First-principles data

Compound & Method & Remark & Zero-point energy correction to the permeation barrier from the adsorption site [eV] \\
\hline
lone F atom on free-standing monolayer h-BN with a four-atom defect hole consisting of one N site and its three neighbouring sites & r²SCAN+rVV10 & bonds of the sheet break open; a lower site may be missing; only between two bound sites, not for getting free; leaving the opening costs more & 0.00 \\